Calculated properties

r2SCAN with HSE06 band edges gives a Cl_O center in cubic Bi12SiO20 [I23, no. 197] (Wyckoff 8c, x = 0.2, y = 0.2, z = 0.2) (remark: further charges may be stable) a unpaired electrons (charge +1) of 0.00 and a unpaired electrons (charge 0) of 1.
r2SCAN with HSE06 band edges predicts that a Vac_Si center in chalcopyrite MgSiP2 [I-42d, no. 122] (in the growth limit that most favours this defect) has a formation energy with Fermi level at valence band top (charge +3) of 1.25 eV, a formation energy with Fermi level at valence band top (charge +2) of 0.87 eV, a formation energy with Fermi level at valence band top (charge +1) of 1.68 eV, a formation energy with Fermi level at valence band top (charge 0) of 2.66 eV, a formation energy with Fermi level at valence band top (charge -1) of 4.84 eV and a formation energy with Fermi level at valence band top (charge -2) of 6.81 eV.
r2SCAN gives a (001)-oriented surface of tetragonal LaAuAl3 [I4mm, no. 107] (terminated by a half-occupied layer of La, with Au beneath) a work function of 2.23 eV.
r2SCAN+rVV10 predicts that a Vac_Sb^{0} center in hexagonal La6ZnSb2 [P-62m, no. 189] (Sb-rich regime) has a unrelaxed formation energy of 4.36 eV and a change of net moment of -0.6 μB.
r2SCAN+U predicts that a (10-14)-oriented surface of rhombohedral CaFe2Sb2(PO4)6 [R-3, no. 148] (terminated by a half-occupied layer of O, with 2 O and FeSb beneath, from the bulk band edges) has an electron affinity of 4.80 eV.
r2SCAN predicts that a (10-17)-oriented surface of rhombohedral Nb2W3Mo2 [R-3m, no. 166] (Nb2W3Mo2-terminated, with Nb2W3Mo2 beneath) has a tensile surface stress averaged over directions of 4.0 N/m.
HSE06 predicts that the (211) surface of CsCl-type CsI [Pm-3m] (ending in half a plane of CsI over CsI, from the bulk band edges) has an ionization energy of 5.82 eV. As measured, CsI (Pm-3m) has an ionisation energy of 6.45 eV (photoelectric threshold).
r2SCAN+rVV10 with HSE06 band edges gives a Li_Zn center in orthorhombic Cd2ZnSe3 [Imm2, no. 44] (remark: further charges may be stable) a unpaired electrons (charge 0) of 1 and a unpaired electrons (charge -1) of 0.00.
r2SCAN gives the (Sc_Hf + S_O) complex in monoclinic HfO2 (remark: the host may rearrange around S_O–Sc_Hf(+7); S_O–Sc_Hf(+7) may not be converged; S_O(+8) may not be converged; a level of S_O–Sc_Hf may be missing) a binding energy (positive if they attract) (S_O(+8) + Sc_Hf(-1) → S_O–Sc_Hf(+7)) of 2.26 eV.
r2SCAN gives a (021)-oriented surface of orthorhombic ZrBi [Cmcm, no. 63] (Bi-terminated, with Zr and Zr beneath) a tensile surface stress averaged over directions of 0.5 N/m.
HSE06 gives a F_O center in orthorhombic CaNb2O4 [Pbcm, no. 57] (Wyckoff 4d, x = 0.49, y = 0.64, z = 0.25) (remark: further charges may be stable) a transition level above valence band (+1/-1) of 0.79 eV and a transition level below conduction band (+1/-1) of 1.28 eV.
r2SCAN+U+rVV10 gives the (1-10) surface of CoC8O4F4·4H2O [P-1] (ending in H over OH, half a plane of O, H and F) an outer atoms move out from slab middle (H) of 0.12 Å.
HSE06 predicts that the (O_i + Vac_Si) complex in β-Si3N4 (remark: the host may rearrange around v_Si–O_i(-6); v_Si–O_i(-6) may not be converged; v_Si–O_i can rearrange into a lower defect) has a net spin moment (charge -6) of 0 μB.
r2SCAN with HSE06 band edges gives an O_N center in hexagonal MoN2 [P63/mmc, no. 194] (chemical potentials set by the host's decomposition products) a formation energy with Fermi level in mid gap of 2.40 eV.
r2SCAN gives a (100)-oriented surface of body-centered tetragonal Pa (terminated by a half-occupied layer of Pa, with Pa beneath) a surface energy of 1.85 J/m².
r2SCAN with HSE06 band edges predicts that Al on Sn's site in stannite Cu2CdSnS4 [I-42m] has a transition level above valence band (0/-1) of 0.06 eV and a transition level below conduction band (0/-1) of 1.00 eV.